LAK + Boltzmann transport with a constant mean free path gives hexagonal BaAu₅ in P6/mmm, No. 191 (crystal structure from r2SCAN) (remark: not checked against measurements) a transverse ordinary magnetoresistance Δρ/ρ_0 (three-axis mean, B × mean free path = 100 T·nm) of 3.2 %, a transverse ordinary magnetoresistance Δρ/ρ_0 (three-axis mean, B × mean free path = 1000 T·nm) of 68 %, a three-axis-averaged longitudinal orbital magnetoresistance at Bλ = 100 T·nm of 1.6 % and a three-axis-averaged longitudinal orbital magnetoresistance at Bλ = 1000 T·nm of 27 %.

rev-vdW-DF2 predicts that the reaction AlH2(Me-amd)* → AlH(Me-amd)* + H* on Al/Ir-terminated IrAl(110) (Me-amd: N,N'-dimethylacetamidinate) (remark: this method missed its lab check) has a saddle-point energy with respect to the gaseous reactant of -3.75 eV.

ωB97M-V/SMD//B3LYP-D4 gives the second intermediate in the aqueous cleavage of the Si-O bond of Si(OH)2-O in the ring Si(OH)2O(SiH2O)2 (a cluster model of strained SiO2) by water (helped by H3PO4) (3 further explicit waters, etchant at 1 mol/L, associative path; at this point: adduct) a Si–O(leaving group) Wiberg bond index of 0.68, an IAO atomic charge at the Si centre of 1.86 e and a charge of the departing O atom in the intrinsic atomic orbital basis of -1.01 e.

r2SCAN+rVV10//rev-vdW-DF2 gives the reaction Al(CH3)3* → Al(CH3)2* + CH3* on Al/Co-terminated CoAl(110) (remark: the same calculation in rev-vdW-DF2 missed its lab check; it probably has a faster way to split; DFT didn't follow the whole path; the slab's lower magnetic state isn't used) a transition-state energy relative to the adsorbed reactant of 0.08 eV and a saddle-point energy with respect to the gaseous reactant of -1.62 eV.

r2SCAN+rVV10 gives SiMe2Cl2 adsorbed on bare Ru(0001) (molecular adsorption, coverage 0.99 nm⁻²) (remark: at best metastable, as a reacted form is lower in r2SCAN+rVV10) a surface preparation energy (distortion to the adsorption geometry) of 0.07 eV, a molecular deformation energy on adsorption of 0.03 eV, an adsorbate-surface interaction energy relative to the deformed fragments of -1.00 eV and an E_ads,nl (nonlocal dispersion part of the adsorption energy) of -0.55 eV.

r2SCAN on HSE06 geometries gives Be_Si in α-quartz SiO₂ in P3₂21, No. 154 (charge -1, spin 1/2, about C1 symmetry, nucleus: Si with 4 O at 1.61 to 1.63 Å, 3.51 Å from the atom with the most spin) a spin-up minus spin-down electron count in the atom's Voronoi cell of 0.003 electrons.

DD-RSH-CAM gives Sn_W in 2H-WS₂ (remark: a lower state may be missing) a maximum stable charge state, q_max of 0.00 e.

r2SCAN+rVV10//rev-vdW-DF2 predicts that CH₂CCH(ads) → CH₂C(ads) + CH(ads) on Co(0001) (remark: the same calculation in rev-vdW-DF2 missed its lab check) has a transition-state energy relative to the adsorbed reactant of 1.34 eV.

ωB97M-V//PBE0-D3(BJ) gives the gas-phase reaction Sr(iPr-amd)2 → Sr(iPr-amd) + iPr-amd (iPr-amd: N,N'-diisopropylacetamidinato) (remark: not checked against measurements) a bond dissociation enthalpy, ΔH_298 of 409.8 kJ/mol, a reaction Gibbs free energy at 298 K and 1 bar of 348 kJ/mol, a reaction Gibbs free energy at 500 K and 1 bar of 303 kJ/mol and a reaction Gibbs free energy at 700 K and 1 bar of 259 kJ/mol.

PBEsol ΔSCF on r2SCAN+rVV10 geometries predicts that a surface Al atom (bonded to 3 O, and to C and Zn of the adsorbate; 0.3 Å above the adsorbate-free surface's top heavy atom) beside intact adsorbed ZnEt2 on bare α-Al2O3(0001) (coverage 0.73 per nm²) (remark: its lab check passed, but had no case like this; its calibration, in a metal, may not carry over; at best metastable, as a reacted form is lower) has an E_B(Al 2p3/2) (adsorbate-free surface E_vac = 0, calibrated to one experimental line) of 78.68 eV.

LAK on r2SCAN geometries predicts that an O vacancy (charge +1; the missing O was bonded to 1 In, 1 Ga and 2 Zn; nearest metals Ga at 1.9 Å, Zn at 2.2 Å, Zn at 2.2 Å, In at 2.9 Å and Ga at 3.2 Å) in amorphous indium gallium zinc oxide with an atomic ratio of In:Ga:Zn = 4:2:3 (remark: not checked against measurements; a learned potential made the glass; this form is never the stable one in HSE06) has a standard deviation of the full EPR spectrum due to In, Ga and H hyperfine splittings of 52.7 mT, a square root of the second central moment of the full EPR spectrum due to In, Ga and H hyperfine interactions without the nucleus contributing most of 7.8 mT and a normalized participation ratio of the spin density (~170-atom cell) of 0.054.

r2SCAN+rVV10 predicts that the reaction B-O + HF → B-F + H-O of one molecule with one B-O bond in borosilicate glass with an atomic ratio B:Si = 4:15 (modeled as Si₃₀B₈O₇₂) (one site picked for a low-lying product, d(B–O) = 1.38 Å, ∠B–O–B = 130°, attacked B bound to 3 O, leaving O to 2 B) (remark: not checked against measurements; the glass is a bond-switching model) has a relative energy ΔE of the reactant complex (free gas + empty glass = 0) of -0.45 eV.

one-shot HSE06 on r2SCAN+rVV10 orbitals and geometries gives a freestanding (101)-oriented ZrO₂ thin film 8 cation layers thick, cut from the ferroelectric orthorhombic Pca2_1 phase (bulk P along [001], NH₃ surface density of 3 per 37 Å² on each of the two faces) (remark: not checked against measurements; it may have no barrier to the lower form; sensitive to the arrangement of H; only metastable; the k-mesh can miss a band edge) an EA (bulk band edge, positive polar face) of -0.67 eV and an electron affinity E_vac − E_C (bulk E_C, surface with negative bound polarization charge) of 1.20 eV.

HSE06 ΔSCF on r2SCAN+rVV10 geometries predicts that a Cl atom (in Cl4Si2; bonded to Si, and to Hf of the surface; one of 2 alike) of reacted Si2Cl6 (split into Cl4Si2 (on Hf and O) and 2 × Cl (on Hf)) on bare monoclinic HfO2(-111) (coverage 0.76 per nm²) (remark: its lab check passed, but had no case like this; other products may be lower) has an E_B(Cl 2p3/2) (adsorbate-free surface E_vac = 0, calibrated to one experimental line) of 205.80 eV.

r2SCAN-D4//ωB97X-D3(BJ) predicts that the gas-phase dissociation Ir(Me-amd)(CO)2 → Ir(Me-amd)(CO) + CO (Me-amd: N,N'-dimethylacetamidinato) (remark: not checked against measurements) has a bond dissociation energy at 0 K of 3.12 eV.

RPBE on rescaled r2SCAN geometries predicts that a free-standing 1.43 nm thick (0001) film of MoP in P-6m2 (9 atomic layers, both faces Mo-terminated) has a g(E_F), electronic density of states per atom at the Fermi level of 0.635 states/(eV atom).